Computed values

AsBiCl₈Tl₂ (Immm, no. 71) was studied in LDA (remark: doubtful: it includes the strain energy of another functional's geometry), where its energy of mixing from TlBiCl4 and TlAsCl4 in the Cmmm structure equals -1.220 meV/atom.